Relaxed structures from a DFT study of these cases:
- C on N's site with added H near the interface of SiO2 on the polar faces of GaN
- C on N's site near the interface of SiO2 on the polar faces of GaN

They can include metastable forms and reference structures, such as a clean host or a free molecule. Learned potentials proposed many of the starting structures, and made any amorphous part.

A periodic cell (CGa79H7N74O73Si33, charge +2), relaxed in r2SCAN:
267
Lattice="11.4786 0 0 -0.4415 11.4701 0 0.483 -0.349 25.1699" pbc="T T T"
N 2.297 8.848 0.431
N 8.453 7.203 0.506
N 4.589 11.112 0.6
N 9.376 4.182 0.695
N 6.242 4.884 0.738
N 3.216 5.734 0.709
N 0.112 6.48 0.702
N 5.404 8.013 0.675
N 1.883 0.459 0.845
N 1.005 3.468 0.845
N 10.703 9.561 0.824
N 7.717 10.356 0.843
N 10.312 1.185 0.9
N 7.191 1.923 0.885
N 4.097 2.72 0.953
Ga 10.249 7.733 1.238
Ga 4.064 9.345 1.206
Ga 3.711 0.879 1.339
Ga 11.119 4.741 1.344
Ga 8.011 5.434 1.252
Ga 1.871 7.063 1.251
Ga 7.191 8.549 1.309
Ga 1.022 10.088 1.309
Ga 6.753 0.111 1.376
Ga 8.973 2.427 1.417
Ga 2.755 3.998 1.429
Ga 4.989 6.209 1.356
Ga 0.559 1.703 1.491
Ga 5.871 3.182 1.5
Ga 9.45 10.887 1.485
N 8.053 5.491 3.248
N 1.889 7.043 3.248
N 10.249 7.773 3.237
N 4.084 9.314 3.217
N 6.745 0.116 3.342
N 3.672 0.887 3.328
N 11.146 4.722 3.311
N 4.974 6.258 3.3
N 7.18 8.535 3.27
N 1.015 10.067 3.28
N 0.579 1.675 3.419
N 8.945 2.426 3.376
N 5.859 3.18 3.418
N 2.762 3.975 3.368
N 9.413 10.84 3.416
Ga 9.376 4.228 3.935
Ga 6.299 4.988 3.943
Ga 3.208 5.769 3.942
Ga 0.113 6.518 3.899
Ga 8.504 7.262 3.913
Ga 5.407 8.047 3.913
Ga 2.342 8.811 3.925
Ga 10.739 9.533 3.941
Ga 1.908 0.371 3.959
Ga 10.285 1.163 4.016
Ga 7.185 1.895 3.997
Ga 4.079 2.673 3.994
Ga 0.995 3.47 3.991
Ga 7.63 10.31 3.963
Ga 4.537 11.074 3.952
N 1.891 0.376 5.921
N 7.168 1.912 5.942
N 0.993 3.459 5.931
N 9.372 4.227 5.883
N 6.268 4.99 5.885
N 3.219 5.762 5.897
N 0.113 6.517 5.888
N 8.496 7.282 5.876
N 5.42 8.046 5.896
N 2.342 8.823 5.896
N 10.743 9.552 5.905
N 7.63 10.32 5.927
N 4.539 11.085 5.923
N 10.285 1.155 5.969
N 4.072 2.688 5.952
Ga 8.935 2.444 6.528
Ga 5.852 3.215 6.549
Ga 11.135 4.722 6.531
Ga 8.016 5.49 6.512
Ga 1.895 7.036 6.507
Ga 10.253 7.79 6.54
Ga 9.408 10.814 6.546
Ga 6.746 0.125 6.566
Ga 3.647 0.889 6.557
Ga 0.592 1.668 6.567
Ga 2.748 3.992 6.555
Ga 4.978 6.269 6.566
Ga 7.18 8.543 6.563
Ga 4.104 9.308 6.571
Ga 1.011 10.078 6.578
H 9.135 5.879 8.39
N 1.928 7.037 8.442
N 6.753 0.139 8.528
N 3.65 0.902 8.512
N 0.614 1.661 8.529
N 8.926 2.391 8.462
N 5.859 3.24 8.505
N 2.725 4.006 8.504
N 11.141 4.692 8.491
C 8.101 5.517 8.506
N 5.003 6.266 8.541
N 10.253 7.807 8.513
N 7.17 8.594 8.54
N 9.437 10.791 8.502
N 4.121 9.31 8.55
N 1.023 10.092 8.561
Ga 10.292 1.135 9.034
Ga 0.161 6.512 9.02
Ga 7.159 1.939 9.145
Ga 4.066 2.724 9.073
Ga 4.542 11.123 9.142
Ga 1.921 0.394 9.247
Ga 0.997 3.442 9.207
Ga 9.41 4.084 9.199
Ga 3.224 5.765 9.184
Ga 5.446 8.028 9.223
Ga 2.337 8.79 9.155
Ga 10.766 9.544 9.233
Ga 7.671 10.369 9.189
Ga 6.288 4.989 9.27
Ga 8.477 7.417 9.301
N 10.236 1.18 10.909
N 0.23 6.523 10.883
N 3.994 2.764 10.956
N 7.128 1.955 11.091
N 9.379 4.182 11.113
N 3.235 5.768 11.111
N 2.378 8.798 11.104
N 7.743 10.367 11.136
N 4.536 11.152 11.123
N 0.906 3.426 11.229
N 8.518 7.293 11.235
N 5.487 8.054 11.241
N 1.936 0.411 11.299
N 6.229 4.955 11.267
N 10.799 9.488 11.267
Ga 4.129 9.346 11.518
Ga 11.122 4.848 11.646
Ga 6.795 0.162 11.731
Ga 0.432 1.564 11.745
Ga 8.917 2.394 11.714
Ga 10.367 7.6 11.728
Ga 9.539 10.905 11.715
Ga 3.754 1.054 11.772
Ga 5.723 3.12 11.757
Ga 2.73 4.001 11.805
Ga 8.024 5.452 11.794
Ga 1.904 7.006 11.797
Ga 7.254 8.631 11.942
Ga 1.101 10.042 11.941
Ga 4.924 6.272 11.983
O 10.637 6.057 13.074
O 10.97 0.337 13.201
O 4.891 2.04 13.212
H 2.737 3.954 13.331
H 1.679 6.921 13.307
O 6.653 -0.178 13.463
O 8.923 1.964 13.463
O 8.195 5.304 13.572
O 7.396 8.929 13.723
O 1.468 9.77 13.677
O 4.821 6.367 13.796
Si 9.831 0.92 14.291
Si 9.612 5.58 14.272
Si 7.078 10.354 14.446
Si 4.967 2.431 14.827
O 8.517 11.1 14.761
O 6.069 3.64 14.867
O 10.155 4.235 14.948
O 3.176 8.078 14.87
Si 2.396 9.497 14.956
O 3.557 10.644 14.957
Si 3.942 6.674 15.125
O 3.511 2.922 15.321
O 2.821 5.489 15.302
O 9.638 6.83 15.291
O 10.594 1.678 15.489
O 5.435 1.203 15.75
O 0.989 3.506 15.684
O 6.103 10.249 15.743
Si 2.498 4.03 15.936
Si 10.903 3.209 15.952
O 7.382 5.846 16.027
Si 4.733 11.086 15.996
Si 6.785 4.32 16.166
O 1.552 9.553 16.315
O 4.786 6.794 16.536
Si 8.526 6.952 16.453
O 7.91 3.298 16.702
O 8.194 8.531 16.655
O 10.511 9.87 16.853
O 5.621 4.452 17.291
O 10.353 3.369 17.479
O 2.638 4.132 17.516
Si 0.499 9.586 17.517
Si 9.033 9.654 17.493
O 4.21 10.809 17.496
O 8.124 10.981 17.677
Si 5.275 5.943 17.858
O 9.124 6.476 17.877
Si 8.821 3.209 18.054
O 0.524 8.159 18.303
O 0.915 10.786 18.542
O 6.609 6.44 18.68
O 8.58 1.823 18.828
Si 2.755 4.88 18.927
O 4.069 5.835 18.921
Si 4.878 -0.17 19.025
Si 8.015 0.32 18.988
O 9.384 9.196 19.014
O 6.422 0.279 19.128
O 8.35 4.367 19.095
Si 8.138 5.976 19.068
O 1.464 5.807 19.216
O 3.992 1.166 19.285
Si 0.991 7.305 19.601
O 2.916 3.667 19.961
O 4.036 10.061 20.02
Si 1.189 -0.132 20.064
O 1.625 1.416 20.261
Si 3.106 2.103 20.275
O 2.261 8.064 20.256
O 8.145 11.08 20.337
Si 9.428 10.105 20.364
O 8.596 6.622 20.468
O 10.695 11.097 20.499
O 11.234 7.142 20.658
Si 2.869 9.395 20.941
O 1.695 10.499 21.07
Si 9.771 7.369 21.296
O 9.468 8.952 21.486
O 3.914 2.175 21.678
O 5.414 0.063 22.309
O 3.25 8.963 22.477
Si 4.813 1.471 22.786
O 9.675 6.753 22.826
O 5.723 8.951 23.392
O 4.922 4.459 23.494
O 11.071 4.562 23.533
O 1.133 7.626 23.489
O 9.761 2.208 23.627
O 6.016 2.254 23.563
O 8.374 4.414 23.623
O 2.324 5.014 23.557
O 6.973 6.543 23.648
O 1.126 1.192 23.732
O 7.784 -0.251 23.809
O 4.278 6.892 23.782
O 8.298 8.624 23.835
Si 2.28 8.696 23.766
O 9.913 10.637 23.826
Ga 5.599 10.686 23.775
O 3.716 0.959 23.934
Ga 6.617 4.034 23.95
Ga 0.759 5.883 23.899
Si 8.531 7.04 23.929
O 1.595 10.178 23.885
Si 9.795 3.752 24.034
Ga 10.859 0.88 24.083
Si 3.769 5.37 24.079
Si 5.735 7.549 24.069
Si 2.301 0.255 24.249
Si 8.444 10.16 24.235
H 7.657 1.534 25.028
H 1.499 3.063 24.99
H 11.134 9.337 24.976
H 4.655 2.397 25.107

A periodic cell (CGa79H7N74O73Si33, charge +2, net moment 2 μB), relaxed in r2SCAN:
267
Lattice="11.4786 0 0 -0.4415 11.4701 0 0.483 -0.349 25.1699" pbc="T T T"
N 2.322 8.844 0.409
N 8.495 7.218 0.515
N 4.609 11.12 0.587
N 9.413 4.192 0.694
N 3.261 5.728 0.716
N 0.152 6.472 0.696
N 5.427 8.026 0.671
N 1.892 0.447 0.837
N 1.034 3.458 0.84
N 6.301 4.95 0.773
N 10.723 9.561 0.83
N 7.733 10.365 0.839
N 10.324 1.183 0.893
N 7.215 1.942 0.859
N 4.127 2.721 0.901
Ga 4.08 9.36 1.212
Ga 3.723 0.885 1.33
Ga 8.084 5.456 1.307
Ga 1.903 7.062 1.255
Ga 10.296 7.734 1.256
Ga 7.222 8.564 1.326
Ga 1.043 10.078 1.325
Ga 6.774 0.13 1.377
Ga 8.997 2.435 1.427
Ga 2.783 3.984 1.43
Ga 11.16 4.737 1.362
Ga 5.011 6.241 1.405
Ga 0.572 1.697 1.495
Ga 5.897 3.204 1.458
Ga 9.469 10.888 1.496
N 1.92 7.048 3.239
N 10.278 7.774 3.241
N 4.107 9.324 3.208
N 6.767 0.127 3.333
N 3.692 0.895 3.309
N 11.177 4.725 3.314
N 8.094 5.501 3.264
N 5.004 6.268 3.327
N 7.212 8.541 3.272
N 1.043 10.065 3.282
N 0.598 1.675 3.414
N 8.967 2.437 3.375
N 5.882 3.192 3.38
N 2.788 3.973 3.356
N 9.435 10.845 3.417
Ga 6.342 4.984 3.942
Ga 3.224 5.767 3.938
Ga 0.142 6.523 3.906
Ga 8.534 7.27 3.938
Ga 5.438 8.071 3.915
Ga 2.369 8.814 3.935
Ga 1.928 0.376 3.961
Ga 10.302 1.17 4.022
Ga 7.202 1.909 3.993
Ga 4.107 2.678 3.986
Ga 1.021 3.468 3.992
Ga 9.409 4.233 3.954
Ga 10.761 9.541 3.95
Ga 7.652 10.324 3.971
Ga 4.558 11.088 3.95
N 1.909 0.376 5.916
N 7.183 1.919 5.936
N 4.091 2.688 5.94
N 1.017 3.458 5.925
N 9.404 4.233 5.891
N 6.331 4.973 5.882
N 3.247 5.755 5.889
N 0.148 6.522 5.883
N 8.528 7.276 5.895
N 5.455 8.059 5.885
N 2.374 8.819 5.903
N 10.766 9.557 5.904
N 7.651 10.325 5.927
N 4.561 11.09 5.918
N 10.298 1.164 5.968
Ga 5.038 6.253 6.442
Ga 8.95 2.453 6.527
Ga 11.169 4.729 6.524
Ga 1.922 7.03 6.51
Ga 10.288 7.793 6.547
Ga 9.432 10.82 6.546
Ga 6.77 0.131 6.567
Ga 3.663 0.888 6.555
Ga 0.608 1.667 6.563
Ga 5.864 3.21 6.555
Ga 2.767 3.985 6.551
Ga 8.084 5.483 6.576
Ga 7.22 8.545 6.573
Ga 4.136 9.316 6.574
Ga 1.034 10.077 6.581
H 4.079 6.972 8.257
N 6.772 0.148 8.529
N 3.644 0.887 8.508
N 0.608 1.657 8.522
N 8.915 2.473 8.461
N 5.802 3.231 8.507
N 2.703 3.969 8.501
N 11.164 4.723 8.474
N 4.905 6.389 8.47
N 1.965 7.027 8.456
N 10.297 7.824 8.5
N 7.248 8.577 8.544
N 9.453 10.822 8.497
C 7.959 5.564 8.556
N 4.157 9.306 8.56
N 1.041 10.086 8.562
Ga 10.274 1.178 9.024
Ga 0.162 6.537 9.018
Ga 7.155 1.962 9.142
Ga 4.037 2.694 9.09
Ga 9.417 4.222 9.131
Ga 4.552 11.135 9.142
Ga 1.913 0.391 9.246
Ga 0.958 3.429 9.209
Ga 2.354 8.798 9.175
Ga 10.77 9.559 9.227
Ga 7.703 10.373 9.187
Ga 6.259 4.937 9.302
Ga 3.077 5.654 9.299
Ga 8.568 7.302 9.26
Ga 5.553 8.116 9.282
N 10.223 1.199 10.897
N 0.231 6.535 10.883
N 3.97 2.761 10.971
N 7.111 1.974 11.088
N 9.349 4.226 11.058
N 2.385 8.798 11.118
N 7.742 10.383 11.13
N 4.534 11.158 11.122
N 0.883 3.432 11.225
N 3.211 5.751 11.172
N 8.526 7.303 11.228
N 1.924 0.415 11.296
N 6.183 4.962 11.283
N 5.497 8.063 11.261
N 10.796 9.502 11.261
Ga 4.131 9.356 11.531
Ga 11.103 4.861 11.627
Ga 6.799 0.174 11.718
Ga 0.418 1.57 11.741
Ga 8.908 2.427 11.673
Ga 10.363 7.612 11.72
Ga 9.538 10.921 11.699
Ga 3.743 1.047 11.776
Ga 5.699 3.118 11.772
Ga 8.004 5.477 11.777
Ga 1.883 7.017 11.838
Ga 2.697 3.97 11.854
Ga 7.289 8.64 11.934
Ga 1.096 10.047 11.931
Ga 4.912 6.278 12.006
O 10.622 6.048 13.07
O 10.963 0.359 13.192
O 4.865 2.045 13.228
H 1.658 6.94 13.34
O 8.933 2.013 13.433
H 2.686 3.888 13.372
O 6.636 -0.157 13.453
O 8.171 5.301 13.558
O 7.408 8.953 13.716
O 1.456 9.768 13.668
O 4.81 6.398 13.814
Si 9.819 0.955 14.268
Si 9.585 5.585 14.259
Si 7.069 10.376 14.426
O 8.496 11.144 14.748
Si 4.945 2.432 14.84
O 6.046 3.642 14.88
O 3.162 8.094 14.914
O 3.538 10.657 14.945
O 10.122 4.254 14.969
Si 2.377 9.508 14.951
Si 3.93 6.69 15.145
O 2.818 5.499 15.316
O 9.603 6.841 15.277
O 3.497 2.923 15.355
O 10.58 1.697 15.479
O 0.971 3.527 15.683
O 6.093 10.252 15.724
O 5.421 1.205 15.762
Si 10.886 3.224 15.949
Si 2.481 4.043 15.94
O 7.362 5.839 16.036
Si 4.722 11.084 15.978
Si 6.766 4.315 16.177
O 1.513 9.586 16.297
Si 8.502 6.949 16.448
O 4.78 6.801 16.557
O 7.892 3.292 16.711
O 8.148 8.522 16.66
O 10.46 9.86 16.838
O 5.608 4.45 17.31
O 10.343 3.369 17.483
O 2.604 4.147 17.525
Si 0.452 9.574 17.486
Si 8.984 9.651 17.486
O 4.199 10.788 17.48
O 8.074 10.976 17.675
Si 5.266 5.944 17.87
O 9.108 6.48 17.875
Si 8.812 3.207 18.054
O 0.495 8.139 18.257
O 0.858 10.75 18.539
O 6.598 6.436 18.701
O 8.574 1.821 18.83
Si 2.735 4.9 18.927
O 4.059 5.838 18.937
Si 4.841 -0.143 18.99
Si 7.973 0.332 18.978
O 9.343 9.196 19.009
O 6.377 0.333 19.115
O 8.344 4.364 19.098
Si 8.131 5.971 19.069
O 3.925 1.185 19.212
O 1.455 5.833 19.238
Si 0.97 7.334 19.579
Si 1.122 -0.132 20.038
O 2.88 3.679 19.962
O 4.008 10.12 20.032
O 1.514 1.436 20.14
Si 2.998 2.097 20.183
O 2.221 8.128 20.233
O 8.084 11.077 20.33
Si 9.368 10.104 20.358
O 8.593 6.602 20.481
O 10.642 11.085 20.507
O 11.216 7.192 20.641
Si 2.832 9.445 20.934
O 1.67 10.569 21.069
Si 9.757 7.385 21.287
O 9.399 8.955 21.485
O 3.719 2.06 21.635
O 5.498 0.083 22.285
O 3.23 9.008 22.472
Si 4.668 1.383 22.688
O 9.716 6.787 22.831
O 5.878 2.282 23.367
O 5.701 8.941 23.37
O 11.143 4.53 23.519
O 1.189 7.567 23.456
O 9.763 2.212 23.635
O 5 4.336 23.57
O 8.482 4.475 23.582
O 2.392 4.941 23.565
O 1.116 1.177 23.723
O 7.008 6.511 23.672
O 4.369 6.796 23.73
O 7.786 -0.255 23.801
O 8.252 8.616 23.842
Si 2.269 8.693 23.76
O 9.911 10.623 23.812
Ga 5.604 10.679 23.787
O 3.695 0.842 23.894
Ga 0.829 5.84 23.907
O 1.513 10.137 23.89
Si 9.86 3.752 24.044
Ga 6.746 4.474 24.004
Si 8.598 7.056 23.953
Ga 10.849 0.869 24.086
Si 3.823 5.308 24.105
Si 5.752 7.559 24.081
Si 8.445 10.159 24.238
Si 2.256 0.209 24.252
H 7.722 1.55 25.004
H 1.52 3.055 24.986
H 11.157 9.34 24.984
H 4.67 2.405 25.055

A periodic cell (CGa79H7N74O73Si33, charge +2, net moment 2 μB), relaxed in r2SCAN:
267
Lattice="11.4786 0 0 -0.4415 11.4701 0 0.483 -0.349 25.1699" pbc="T T T"
N 2.318 8.849 0.411
N 8.489 7.224 0.519
N 4.603 11.127 0.59
N 9.408 4.2 0.703
N 3.258 5.734 0.722
N 0.148 6.477 0.701
N 5.421 8.031 0.672
N 1.888 0.455 0.84
N 1.031 3.466 0.848
N 6.299 4.959 0.78
N 10.718 9.567 0.828
N 7.727 10.371 0.841
N 10.319 1.191 0.899
N 7.21 1.953 0.869
N 4.128 2.731 0.912
Ga 4.077 9.365 1.217
Ga 3.72 0.895 1.333
Ga 8.079 5.463 1.32
Ga 1.9 7.067 1.262
Ga 10.291 7.74 1.257
Ga 7.213 8.57 1.331
Ga 1.038 10.084 1.322
Ga 6.768 0.14 1.379
Ga 8.993 2.443 1.437
Ga 2.78 3.993 1.442
Ga 11.155 4.743 1.371
Ga 5.007 6.247 1.414
Ga 0.568 1.705 1.5
Ga 5.895 3.218 1.477
Ga 9.464 10.894 1.497
N 1.915 7.049 3.245
N 10.273 7.777 3.24
N 4.102 9.327 3.21
N 6.761 0.138 3.334
N 3.689 0.905 3.311
N 11.169 4.727 3.322
N 8.088 5.506 3.277
N 4.999 6.273 3.331
N 7.199 8.547 3.274
N 1.037 10.073 3.278
N 0.594 1.681 3.42
N 8.965 2.443 3.385
N 5.882 3.21 3.4
N 2.785 3.982 3.367
N 9.43 10.849 3.418
Ga 0.136 6.524 3.911
Ga 8.525 7.281 3.937
Ga 5.426 8.068 3.934
Ga 2.361 8.819 3.93
Ga 10.757 9.544 3.945
Ga 4.552 11.092 3.949
Ga 1.926 0.382 3.959
Ga 10.299 1.173 4.026
Ga 7.199 1.918 4.001
Ga 4.106 2.688 3.994
Ga 1.017 3.475 4
Ga 9.402 4.238 3.97
Ga 6.335 5.006 3.979
Ga 3.227 5.775 3.957
Ga 7.643 10.329 3.966
N 1.91 0.38 5.914
N 7.183 1.926 5.945
N 4.097 2.698 5.948
N 1.014 3.461 5.936
N 9.395 4.233 5.911
N 6.32 5.011 5.921
N 3.242 5.763 5.902
N 0.135 6.514 5.889
N 8.515 7.294 5.885
N 5.433 8.055 5.901
N 2.359 8.826 5.891
N 10.76 9.553 5.898
N 7.64 10.33 5.919
N 4.552 11.093 5.913
N 10.298 1.159 5.976
Ga 8.952 2.445 6.537
Ga 11.161 4.722 6.538
Ga 1.916 7.038 6.505
Ga 10.274 7.789 6.533
Ga 9.422 10.81 6.536
Ga 6.759 0.133 6.558
Ga 3.664 0.896 6.551
Ga 0.611 1.667 6.562
Ga 5.873 3.233 6.556
Ga 2.767 3.994 6.559
Ga 8.085 5.522 6.592
Ga 4.999 6.276 6.575
Ga 7.195 8.555 6.567
Ga 4.118 9.316 6.569
Ga 1.025 10.08 6.571
N 1.921 7.037 8.434
N 6.758 0.142 8.517
N 3.652 0.903 8.505
N 0.625 1.653 8.522
N 8.941 2.4 8.494
N 5.857 3.249 8.51
N 2.727 4.005 8.504
N 11.151 4.683 8.516
N 4.983 6.279 8.547
N 10.25 7.78 8.492
N 7.179 8.591 8.537
N 4.12 9.315 8.543
N 9.438 10.782 8.487
C 8.055 5.492 8.587
N 1.016 10.082 8.552
Ga 10.304 1.125 9.001
Ga 0.151 6.513 9.002
Ga 7.149 1.94 9.122
Ga 4.053 2.721 9.076
Ga 9.37 4.167 9.065
Ga 2.335 8.789 9.141
Ga 4.543 11.125 9.125
Ga 1.921 0.384 9.233
Ga 1 3.428 9.204
Ga 3.201 5.77 9.187
Ga 8.474 7.338 9.219
Ga 5.451 8.039 9.212
Ga 10.751 9.531 9.211
Ga 7.672 10.36 9.168
Ga 6.216 4.994 9.313
N 10.268 1.129 10.877
N 0.231 6.535 10.866
N 4 2.752 10.957
N 7.095 1.934 11.069
N 3.218 5.763 11.108
N 2.373 8.794 11.088
N 7.74 10.378 11.118
N 4.522 11.142 11.11
N 0.918 3.412 11.23
N 8.509 7.313 11.199
N 5.48 8.052 11.237
N 1.934 0.401 11.289
N 9.371 4.162 11.303
N 6.178 4.954 11.304
N 10.8 9.471 11.25
Ga 4.119 9.338 11.497
Ga 8.893 2.225 11.615
Ga 11.213 4.873 11.633
Ga 6.769 0.135 11.705
Ga 0.441 1.551 11.74
Ga 10.36 7.598 11.699
Ga 9.549 10.869 11.7
Ga 3.746 1.042 11.757
Ga 5.717 3.106 11.775
Ga 2.743 3.991 11.81
Ga 7.923 5.568 11.785
Ga 1.903 7.014 11.797
Ga 7.25 8.651 11.907
Ga 1.102 10.03 11.918
Ga 4.878 6.287 11.995
H 9.279 4.1 12.341
O 10.656 6.076 13.071
O 10.965 0.327 13.193
O 4.88 2.039 13.222
H 2.761 3.946 13.333
H 1.688 6.923 13.303
O 6.647 -0.151 13.449
O 8.954 1.992 13.41
O 8.227 5.306 13.548
O 7.408 8.95 13.694
O 1.462 9.759 13.656
O 4.815 6.401 13.809
Si 9.827 0.933 14.265
Si 9.63 5.623 14.273
Si 7.069 10.368 14.419
Si 4.959 2.43 14.831
O 8.496 11.132 14.754
O 6.063 3.64 14.871
O 3.161 8.092 14.916
Si 2.376 9.506 14.946
O 3.534 10.659 14.947
O 10.152 4.273 14.958
Si 3.933 6.69 15.139
O 3.511 2.925 15.344
O 2.821 5.498 15.31
O 9.621 6.87 15.291
O 10.578 1.702 15.463
O 0.985 3.514 15.672
O 6.088 10.241 15.712
O 5.43 1.202 15.756
Si 10.899 3.224 15.941
Si 2.492 4.04 15.932
O 7.378 5.841 16.019
Si 4.724 11.081 15.975
Si 6.778 4.317 16.169
O 1.503 9.585 16.288
Si 8.503 6.958 16.453
O 4.786 6.797 16.55
O 7.907 3.297 16.701
O 8.14 8.527 16.66
O 10.454 9.866 16.838
O 5.62 4.451 17.301
O 10.353 3.371 17.472
O 2.612 4.146 17.516
Si 0.448 9.577 17.483
Si 8.978 9.657 17.486
O 4.209 10.789 17.48
O 8.066 10.981 17.674
Si 5.271 5.942 17.865
O 9.111 6.486 17.875
Si 8.822 3.209 18.048
O 0.49 8.143 18.256
O 0.858 10.755 18.532
O 6.604 6.435 18.694
O 8.58 1.823 18.823
Si 2.736 4.9 18.92
O 4.064 5.833 18.93
Si 4.842 -0.14 18.991
Si 7.972 0.338 18.98
O 9.335 9.199 19.008
O 6.376 0.344 19.12
O 8.354 4.366 19.091
Si 8.136 5.973 19.069
O 3.922 1.185 19.208
O 1.458 5.837 19.225
Si 0.969 7.336 19.576
Si 1.122 -0.131 20.033
O 2.875 3.68 19.956
O 4.009 10.121 20.03
O 1.513 1.437 20.138
Si 2.998 2.099 20.181
O 2.222 8.129 20.228
O 8.085 11.082 20.329
Si 9.367 10.106 20.357
O 8.594 6.603 20.481
O 10.642 11.086 20.499
O 11.217 7.19 20.639
Si 2.833 9.446 20.933
O 1.669 10.569 21.063
Si 9.759 7.386 21.29
O 9.402 8.957 21.482
O 3.722 2.066 21.63
O 5.484 0.084 22.292
O 3.227 9.007 22.47
Si 4.665 1.392 22.692
O 9.712 6.791 22.833
O 5.878 2.289 23.366
O 5.698 8.946 23.373
O 11.14 4.536 23.526
O 1.185 7.573 23.459
O 9.756 2.221 23.642
O 4.998 4.339 23.578
O 8.479 4.485 23.588
O 2.389 4.945 23.569
O 1.109 1.182 23.724
O 7.004 6.518 23.675
O 4.365 6.8 23.732
O 7.779 -0.248 23.803
O 8.252 8.622 23.842
Si 2.267 8.698 23.762
O 9.904 10.632 23.813
Ga 5.598 10.684 23.792
O 3.687 0.864 23.9
Ga 0.827 5.845 23.914
O 1.519 10.146 23.889
Ga 6.744 4.483 24.014
Si 8.594 7.061 23.957
Ga 10.842 0.878 24.092
Si 9.855 3.76 24.053
Si 3.82 5.312 24.111
Si 5.747 7.564 24.085
Si 8.439 10.165 24.241
Si 2.252 0.219 24.255
H 7.715 1.569 25.014
H 1.519 3.065 24.994
H 11.15 9.346 24.982
H 4.674 2.42 25.067
